Formula, Case, Functional, Remark, Result
α-alumina, "C substitutional on Al, in the q = -1 charge state", HSE06, -, d_NN(C–O) 1.24 Å; k_stretch(C–O) for the nearest O 46.9 eV/Å²; interatomic distance r_C–O (2nd nearest O) 1.98 Å; k_stretch(C–O) for the 2nd closest O atom to C -1.2 eV/Å²; C–O distance (3rd nearest O atom) 2.17 Å; spring constant for stretching between carbon and the 3rd closest oxygen atom 0.2 eV/Å²
wurtzite zinc oxide, "C at an interstitial site, q = +1, 1 unpaired spin", HSE06, "from a small supercell, whose images affect the defect strongly", d_NN(C–O) 1.20 Å; shortest C–Zn distance around C (×2) 2.06 Å